Task: estimate the DFT (r2SCAN) result for a scandium substitutional on niobium (8-fold site) in hexagonal Nb5Si3 [No. 193] (substituted fraction x = 1/20).
Answer: substitution energy 0.40 eV

Task: estimate the DFT (LDA) result for Se substituting for O in ferroelectric LiNbO3 [R3c] (1 in 24) (remark: doubtful: it includes the strain energy of another functional's geometry).
Answer: substitution energy 5.89 eV

Q: What does rMS-RPBEl give for a beryllium substitutional on silicon in tetragonal Hf2Si [No. 140] (substituted fraction x = 1/8)?
A: The density of states within about 0.4 eV of the Fermi level is 0.623 states/eV per atom.

Task: estimate the DFT (r2SCAN) result for Lu2S3O [Cm].
Answer: hole mass (harmonic mean over directions) 0.987 m_e, shear modulus (Hill average) 34.41 GPa, Young's modulus (Hill average) 90.55 GPa, energy of mixing from LuO2 and LuS2 in the C2/m structure 118.8 meV/atom, Poisson's ratio (Hill average) 0.316 and longitudinal speed of sound in a polycrystal 4.448 km/s

Task: estimate the DFT (PBEsol) result for Mo substituting for Al in AlN [Fm-3m] (1 in 27).
Answer: substitution energy 4.34 eV

Q: What does DFT (PBEsol) give for tetragonal K2Mg2AsSb [No. 99]?
A: The shear modulus (Hill average) is 17.15 GPa, the Young's modulus (Hill average) is 42.20 GPa, the elastic constant C11 is 61.70 GPa, the elastic constant C12 is 7.80 GPa, the elastic constant C13 is 14.74 GPa and the elastic constant C33 is 39.31 GPa.

Task: estimate the hybrid DFT (HSE06) result for a neutral Mg vacancy (next to 3 Ge, 1 Ir, 4 Mg and 3 Pd) in Mg4IrPdGe2 [P-6m2] (32-atom cell, from the pure elements) (remark: doubtful: it includes the strain energy of another functional's geometry).
Answer: formation energy 0.77 eV

Q: What does DFT (r2SCAN) give for the (11-20) surface of RuTlF6 [R-3m] (7.7 Å film)?
A: The ionization potential is 8.36 eV.

Q: What does PBEsol+DMFT give for VH4O2Cl2 [C2/m] (remark: not the ground state)?
A: The largest lasting moment of a d shell in the paramagnet is 2.967 μB and the largest instantaneous moment of a d shell is 3.035 μB.

Task: estimate the DFT (r2SCAN) result for Sr4Po3S [Pm-3m].
Answer: hole mass (harmonic mean over directions) 0.328 m_e, shear modulus (Hill average) 22.10 GPa, Young's modulus (Hill average) 54.55 GPa, highest zone-centre vibration of the computed cell 135.6 cm⁻¹, Poisson's ratio (Hill average) 0.234 and longitudinal speed of sound in a polycrystal 3.370 km/s

Task: estimate the DFT (r2SCAN) result for a neutral Mg-on-Al antisite in CaMgAl [C2/m] (36-atom cell, from the pure elements).
Answer: formation energy 0.33 eV

Q: What does hybrid DFT (HSE06) give for the trigonal Pt2PdNi3 (11-20) surface [No. 156] (8.0-Å-thick slab)?
A: The calculated band gap is 0.00 eV.

Q: What does HSE06+D3(BJ) give for P substituting for Se (site 3 of 5) in InGa7Te3Se5 [P3m1] (1 in 15)?
A: The calculated widest gap near the Fermi level is 0.440 eV and the calculated gap between filled and empty levels is 0.000 eV.

Q: What does DFT (PBEsol) give for the orthorhombic Al2PSb (110) surface [No. 26] (10.6-Å-thick slab)?
A: The surface energy is 0.62 J/m².

Q: What does hybrid DFT (HSE06) give for Hf3TiAu4 [Fmm2]?
A: The density of states within about 0.4 eV of the Fermi level is 0.414 states/eV per atom, the spin polarisation near the Fermi level is 7.34 % and the largest spin moment on one atom is 1.469 μB.

Task: estimate the DFT (PBEsol) result for a neutral platinum-site vacancy (site 1 of 5) in tetragonal TaFePt14 [No. 123] (supercell size: 32 atoms).
Answer: mean outward shift of the defect site's first shell of neighbours -0.040 Å and largest shift of a host atom 0.052 Å

Task: estimate the HISS result for orthorhombic Au3Ag [No. 65].
Answer: density of states within about 0.4 eV of the Fermi level 0.217 states/eV per atom

Q: What does DFT (r2SCAN) give for hexagonal Y3PtGa3Sn2 [No. 189]?
A: The density of states within about 0.2 eV of the Fermi level is 0.426 states/eV per atom.

Task: estimate the TM result for orthorhombic CuGa2PSeS [No. 20].
Answer: volume 20.0 Å³ per atom

Task: estimate the r2SCAN+SOC result for a carbon substitutional on nitrogen (site 1 of 4) in monoclinic InAl2N2As [No. 8] (substituted fraction x = 1/12) (remark: doubtful: it includes the strain energy of another functional's geometry).
Answer: substitution energy 2.27 eV

Task: estimate the DFT (PBEsol) result for a palladium substitutional on zinc in monoclinic Ba2ZnO3 [No. 15] (substituted fraction x = 1/4) (remark: doubtful).
Answer: calculated widest gap near the Fermi level 1.158 eV

Q: What does hybrid DFT (HSE06) give for the tetragonal MoRu3Al2 (110) surface [No. 123] (6.3-Å-thick slab)?
A: The density of states within about 0.2 eV of the Fermi level is 0.517 states/eV per atom.

Task: estimate the optB88-vdW result for tetragonal W2FeB2 [No. 127].
Answer: density of states within about 0.4 eV of the Fermi level 0.529 states/eV per atom, spin polarisation near the Fermi level -30.43 % and largest spin moment on one atom 1.530 μB

Q: What does r2SCAN+D3(BJ) give for a sheet of WMoS3Se [Pmn21] (1 layer)?
A: The mean electron effective mass is 0.40 electron masses.

Task: estimate the N12 result for monoclinic Au7Cd3 [No. 12].
Answer: density of states within about 0.4 eV of the Fermi level 0.279 states/eV per atom

Q: What does HISS give for a calcium substitutional on magnesium in sodalite-type Mg4P6N12S (substituted fraction x = 1/8)?
A: The calculated widest gap near the Fermi level is 6.909 eV and the calculated gap between filled and empty levels is 6.909 eV.

Task: estimate the DFT (PBEsol) result for rhombohedral Zr2GaN [No. 166].
Answer: elastic constant C33 234.6 GPa, elastic constant C44 92.53 GPa, Poisson's ratio (Hill average) 0.271, longitudinal speed of sound in a polycrystal 6.135 km/s, transverse speed of sound in a polycrystal 3.440 km/s and elastic Debye temperature 455.0 K

Q: What does r2SCAN+SOC give for the tetragonal Ti2NbRu3 (101) surface [No. 123] (8.7-Å-thick slab)?
A: The work function is 3.81 eV.

Q: What does TASK give for the orthorhombic MgZn2S2Te (100) surface [No. 44] (4.0-Å-thick slab)?
A: The ionization potential is 5.56 eV.

Q: What does DFT (PBEsol) give for the rhombohedral BaPdAgZn (11-20) surface [No. 160] (9.0-Å-thick slab)?
A: The surface energy is 0.80 J/m².

Q: What does r2SCAN+SOC give for the monoclinic IrCu (100) surface [No. 12] (4.3-Å-thick slab)?
A: The work function is 5.22 eV.

Q: What does DFT (r2SCAN) give for the tetragonal Zr4NiBi2 (101) surface [No. 140] (4.6-Å-thick slab)?
A: The density of states within about 0.2 eV of the Fermi level is 0.833 states/eV per atom.